Simulation summary

| compound | space group | system | method | share of κ_lat due to interband phonon tunnelling at 300 K (r2SCAN, Boltzmann equation, mass substitution on one element) [%] | four-phonon contribution to the total scattering rate of heat-carrying phonons at 300 K with one element's mass modified (BTE, r2SCAN) [%] | κ-weighted median phonon MFP at 300 K with mass substitution on one element (Boltzmann transport, r2SCAN meta-GGA) [nm] |
|---|---|---|---|---|---|---|
| orthorhombic TbAgTe2 | P2_12_12_1 | temperature: 300, mass of: Te, mass: 79.0 | Boltzmann equation in r2SCAN, with Te's mass set to 79 | 23 | 14 | 35.7 |